| compound | system | method | remark | charge-state transition level (+/-) under the CBM [eV] | charge-state transition level (+/-) referenced to the VBM [eV] |
|---|---|---|---|---|---|
| N_O in a-InGaZnO4 | O site originally coordinated by Ga (1.83 Å) and three In (2.11, 2.18 and 2.27 Å) | DD-PBE0 | a learned potential made the glass; not checked against measurements, and a related check on crystals missed; one site in one model | 1.33 | 2.10 |